PET-OMat-S (machine-learned potential) gives Cd2 S5 Te1 Zn4 (P3) (-4.5% biaxial strain in the (0001) plane) a cell volume per atom of 22 A^3/atom. DFT (LDA) predicts that Br2 Pb2 S1 (R-3m) has a cell volume per atom of 29 A^3/atom. evGW@r²SCAN gives Al1 Ga1 S1 Se2 Te1 Zn1 (P1) a theoretical smallest direct gap of 2.919 eV. RS-DDH gives C₁₈H₁₉I₂FeN₆O₃S₂ (Cc) a largest on-site spin moment of 4.012 Bohr magnetons. DFT (LDA) predicts that ordered ReSe₁.₅Te₀.₅ (P-6m2) has a N(E) within ~0.4 eV of EF of 0.947 states/eV per atom, a largest on-site spin moment of 0.000 Bohr magnetons and a spin polarization near the Fermi level of 1.97 %. DFT-PBEsol gives Al1 Co4 Ge1 Mn2 (P4/mmm) (+1.5% uniaxial strain along [001]) a cell volume per atom of 11 A^3/atom. DFT-PBEsol gives Ca1 Mn2 O5 (Pmmn) (+3% uniaxial strain along [001]) a theoretical bandgap energy of 0.4 eV. optB88-vdW gives Nb1 Si6 V2 (C222) a theoretical bandgap energy of 0.0 eV. DFT (r2SCAN) gives H1 Li2 P1 S4 (P1) a theoretical bandgap energy of 2.9 eV. DFT (r2SCAN) gives Al1 C2 Fe6 Sn1 (Fm-3m) a N(E) within ~0.2 eV of EF of 0.697 states/eV per atom, a spin polarization near the Fermi level of -44.55 % and a largest on-site spin moment of 2.017 Bohr magnetons. hybrid DFT (HSE06) predicts that Cd1 La2 Rh3 (R-3m) has a theoretical bandgap energy of 0.0 eV. r²SCAN+rVV10 gives W4SeTe7 (P3m1) a cell volume per atom of 25 A^3/atom. WC predicts that P1 Sc5 Se4 (I4/m) has a N(E) within ~0.2 eV of EF of 0.512 states/eV per atom. DFT (LDA) gives Mg1 Pt4 Ti3 (R-3m) a N(E) within ~0.2 eV of EF of 0.878 states/eV per atom. DFT-PBEsol gives Al1 Ge1 Li1 O6 Si1 (P2) (+1% biaxial strain in the (010) plane, other dimensions held) an electron effective mass m* of 0.51 m0. DFT (r2SCAN) predicts that Pd4Ni (R-3m) (spins ferromagnetic) has an a-axis lattice constant of 2.740 Å, a lattice constant c of 33.03 Å, a theoretical density of 11.23 g cm⁻³ and an avg. NN distance rNN of 2.643 Å.